DFT results

We ran r²SCAN+rVV10 on Ba2CuO2Cl (space group R-3m) and found that its net spin moment is 0.00 μB/atom.

We ran r²SCANh on Cr11Si24As (space group F222) and found that its net spin moment is 0.03 μB/atom.

We ran DFT-r2SCAN on Sr7Sn3O2 (space group No. 65) and found that its net spin moment is 0.00 μB/atom.

When MnTiSe4 (space group P2/m) is calculated with r²SCAN+rVV10 (remark: the magnetic order is undecided), the net spin moment is 0.51 μB/atom.

When NaV3O7 (space group No. 62) is calculated with DFT-r2SCAN, the net spin moment is 0.00 μB/atom.

When SrCa2Ti2O7 (space group No. 139) is calculated with DFT-HSE06, the net spin moment is 0.00 μB/atom.

When SrLaInO4 (space group Pnma) is calculated with DFT-r2SCAN, the net spin moment is 0.00 μB/atom.

We ran DFT-r2SCAN on Na2P2S6 (space group No. 11) and found that its net spin moment is 0.00 μB/atom.

We ran DFT-r2SCAN on Nb2RhGa3 (space group No. 194) and found that its net spin moment is 0.00 μB/atom.

We ran DFT-r2SCAN on MgCu2Ga3 (space group No. 71) and found that its net spin moment is 0.00 μB/atom.

We ran DFT-r2SCAN on Sc15RuGe32 (space group No. 8) and found that its net spin moment is 0.00 μB/atom.

We ran r²SCAN+rVV10 on Bi2GeSe4 (space group R-3m) and found that its net spin moment is 0.00 μB/atom.

We ran DFT-r2SCAN on Cr7RhN16 (space group No. 187) and found that its net spin moment is 0.08 μB/atom.

We ran DFT-r2SCAN on LiNi2S2 (space group No. 164) (remark: the magnetic order is undecided) and found that its net spin moment is 0.28 μB/atom.

We ran r²SCAN+rVV10 on CaInO2Cl (space group C2/m) and found that its net spin moment is 0.00 μB/atom.

We ran DFT-HSE06 on Ca3Cu12Sn16VO48 (space group No. 42) (remark: the magnetic order is undecided) and found that its net spin moment is 0.11 μB/atom.